First-principles data

hexagonal Ga3 Pd2 Rh1 Sc3 in P-62m was studied in DFT (r2SCAN), where its ⟨V_Bader⟩(Sc) equals 10.9 Å³, its ⟨V_Bader⟩(Rh) equals 20.6 Å³, its ⟨V_Bader⟩(Pd) equals 23.2 Å³ and its ⟨V_Bader⟩(Ga) equals 17.6 Å³.
Au3Ge4 in C2/m was studied in DFT (r2SCAN), where its ⟨V_Bader⟩(Au) equals 22.9 Å³ and its ⟨V_Bader⟩(Ge) equals 17.9 Å³.
orthorhombic As2 Ca5 Ge2 in Cmce was studied in r²SCAN+rVV10, where its ⟨V_Bader⟩(Ca) equals 15.0 Å³, its ⟨V_Bader⟩(Ge) equals 36.7 Å³ and its ⟨V_Bader⟩(As) equals 41.7 Å³.
Within DFT (r2SCAN), orthorhombic Ca7 In3 N2 in Cmmm is found to have a ⟨V_Bader⟩(Ca) of 15.3 Å³, a ⟨V_Bader⟩(In) of 48.7 Å³ and a ⟨V_Bader⟩(N) of 20.9 Å³.
Within DFT (r2SCAN), AlB2-type GdB2 is found to have a ⟨V_Bader⟩(Gd) of 15.4 Å³ and a ⟨V_Bader⟩(B) of 11.0 Å³.
rhombohedral Cs3 Na1 Np3 S8 in R-3m was studied in r²SCAN+rVV10, where its ⟨V_Bader⟩(Cs) equals 37.3 Å³, its ⟨V_Bader⟩(Na) equals 9.1 Å³, its ⟨V_Bader⟩(Np) equals 19.4 Å³ and its ⟨V_Bader⟩(S) equals 33.1 Å³.
Within DFT (r2SCAN), CoRh2Al8 in Immm is found to have a ⟨V_Bader⟩(Co) of 21.0 Å³, a ⟨V_Bader⟩(Rh) of 33.0 Å³ and a ⟨V_Bader⟩(Al) of 9.0 Å³.
tetragonal Ag1 Ga3 Sr1 in I-4m2 was studied in DFT (r2SCAN), where its ⟨V_Bader⟩(Sr) equals 19.3 Å³, its ⟨V_Bader⟩(Ag) equals 22.9 Å³ and its ⟨V_Bader⟩(Ga) equals 21.2 Å³.